* CoSi2 [Fm-3m], cleavage through a sheet of As on Si sites in the (111) plane, fluorite-type structure, 2.05 As per nm² or 1 per 4 primitive cells of the plane, neutral cell, cut between atomic planes 1.53 Å apart, with Si outermost on both sides: PBEsol on rescaled r2SCAN geometries (remark: not checked against measurements) change in relaxed ideal work of fracture per As atom (energy at the new surface minus that in the bulk, negative if embrittling) -1.31 eV, relative change in relaxed W_sep vs. the pure crystal -12.5 %, relaxed cleavage energy (sum over both faces) 2.99 J/m2
* Sn 6-mer on Si(111) with a complete CH₃ termination of one CH₃ on every top Si atom, most stable configuration found, no reaction with the surface: r2SCAN+rVV10 (remark: this method missed its lab check) binding energy per atom relative to isolated adatoms (positive = bound) 2.34 eV, Eb/n relative to isolated gas-phase atoms (positive = bound) 2.76 eV, fragmentation energy into adsorbed clusters of 4 and 2 atoms 4.02 eV, fragmentation energy into adsorbed clusters of 3 and 3 atoms 4.54 eV
* Pt [Fm-3m], kink in the A step (close-packed, with a square microfacet) on the (111) surface, unreconstructed, from the vicinal (659) surface with kinks 9.7 Å apart and terraces 9.1 Å wide: PBEsol (remark: the same calculation in r2SCAN+rVV10 missed its lab check) kink energy 186 meV, average thermal kink spacing estimated at 25 °C for non-interacting kinks 190 nm, average thermal kink spacing estimated at 200 °C for non-interacting kinks 14 nm, average thermal kink spacing estimated at 400 °C for non-interacting kinks 3.7 nm
* 2H-CdS (P6₃mc) with Ga substituting for 2.78% of the Cd, 5.5×10²⁰ cm⁻³, periodically repeated neutral impurity, at the pure host's r2SCAN+rVV10 lattice constants, SOC not included: LAK on r2SCAN geometries (remark: not checked against measurements) Fermi level position above the CBM (pristine host, same electron density, compensating jellium) 0.887 eV
* aluminum and tantalum co-doped Hf₀.₅Zr₀.₅O₂, monoclinic P21/c polymorph, 6.25% and 6.25% of cation sites respectively, film constrained in plane to the (001) net of the polar phase, biaxially strained by 0%, own lowest-energy orientation, alloy modeled by one Hf₁₄Zr₁₄Al₂Ta₂O₆₄ SQS: r2SCAN (remark: not checked against measurements) energy above the polar Pca2_1 film -33.2 meV per formula unit
* cubic ordered Ga₀.₂₅Al₀.₇₅P [#215], substitutional Ni on the Ga site, chemically ordered alloy, elemental reservoirs (Δμi = 0 for all species): r2SCAN with HSE06 band edges (remark: not checked against measurements) formation energy for EF in the middle of the band gap 1.91 eV, energetically most favorable charge state, Fermi level halfway between VBM and CBM -1 e
* reaction ZrBr* + H* → Zr* + HBr* on Al-terminated D023-ZrAl3(110): harmonic transition-state theory on optB88-vdW//rev-vdW-DF2 (remark: the same calculation in rev-vdW-DF2 missed its lab check on barriers; a lower minimum lies just before the saddle) lg(kf/s⁻¹) at 200 °C, site-normalised, unit coverages -15.0, lg(kf/s⁻¹) at 300 °C, site-normalised, unit coverages -10.0, lg(kf/s⁻¹) at 400 °C, site-normalised, unit coverages -6.5
* oxygen vacancy (V_O) in amorphous indium aluminum zinc oxide with In:Al:Zn = 3:1:2, site average: HISS + transition-state theory with r2SCAN prefactors (remark: a learned potential made the glass; not checked against measurements) log10 vacancy hopping rate [s⁻¹], lowest-Ea jump, charge +2, 100 °C 3.8, log10 vacancy hopping rate [s⁻¹], lowest-Ea jump, charge +2, 250 °C 6.4
* heavily Si-doped γ-InSe (R3m), [Si] = 5.3×10²⁰ cm⁻³ (3.12% of In sites), bulk layered crystal, periodic neutral dopants, site beside 3 Se and 1 In (upper half of its layer, along z), undoped r2SCAN+rVV10 lattice, site symmetry 3m, no SOC: r2SCAN on r2SCAN+rVV10 geometries (remark: not checked against measurements; another form is close in energy, and other methods may prefer it) folding-corrected band slope dE/dk at the Fermi surface relative to the undoped band's 0.92, Bloch spectral weight of the unfolded band at the Fermi level EF 93 %, Si band character at EF 2.6 %, host band weight on the substitution site before doping (at the Fermi surface) 1.3 %
* the reaction CH3N(C)CHCH(O)N(CH3)CH3* → CH3N(C)CHCH(O)N(CH2)CH3* + H* on Co(0001): RPBE//rev-vdW-DF2 (remark: not checked against measurements) reaction energy with each species adsorbed separately 0.30 eV
* silanol-terminated SiO₂ (α-cristobalite, (101) face) with 4.9 single ≡Si–OH sites per nm², C atom (in C5H5MgO3; bonded to H, 2 C and Mg) of the adsorbed product of the step O-Mg(C5H5)* + O3 → O-Mg(C5H5O3)* (earlier: MgCp2 binds at O-H and loses Cp as CpH), surface coverage 0.61 nm⁻²: r2SCAN ΔSCF on r2SCAN+rVV10 geometries (remark: not checked against measurements; the product may have lower forms) C 1s core-level shift (CLS) referenced to the C atom with H, 2 C and Mg neighbors in an isolated MgCp2 molecule -1.63 eV, initial-state term of the C 1s core-level shift versus C with H, 2 C and Mg neighbours in MgCp2 vapour -0.92 eV, carbon 1s shift, final-state (screening) part, relative to C bonded to H, 2 C and Mg in gaseous magnesocene -0.71 eV
* O interstitial near the SiO₂–Si(110) interface, 3.2 Å into the amorphous SiO2 from interface 1, bonded to 2 Si at charge 0, bonded to 1 H + 1 Si at charge -2: r2SCAN (remark: one site in one model; shallow levels aren't counted) most stable charge state over the full Si bandgap 0.00 e
* AlAs (F-43m) with Se on 6.25% of the As sites (1.4×10²¹ cm⁻³), periodic array of neutral dopants, at the undoped r2SCAN lattice, no spin-orbit coupling: HSE06 on r2SCAN geometries (remark: not checked against measurements) rigid-band EF − E_CBM of the pure host at equal electron concentration 0.499 eV, density of states at the Fermi energy for a rigid-band model of the pristine host with equal electron density 5e+21 per eV per cm³
* monoclinic Ga₂O₃, complex formed by H in an interstitial position and substitutional Zn on the Ga site, Ga site in a shell of 4 O, mean radius 1.84 Å, charge states +1 and 0 with net moments of 1 μB and 0 μB respectively: r2SCAN offset ΔQ of the potential energy curve minima for charge states +1 and 0 1.73 amu^½ Å, maximum ionic displacement between the +1 and 0 charge states 0.17 Å
* B3 AlP, substitutional Ba on the Al site: r2SCAN shortest Ba–P separation, defect charge -1 2.82 Å, off-centre displacement of the Ba atom at charge -1 0.66 Å
* 3C-SiC [#216], substitutional Fe on the Si site, 3C polytype, charge +2, spin 1, about Td symmetry, nucleus: C with 1 Fe at 1.91 Å and 3 Si at 1.92 Å, 1.91 Å from the atom with the most spin, mean of 4 alike: r2SCAN on HSE06 geometries (remark: may be spin-contaminated) Voronoi spin population of the atom -0.064 electrons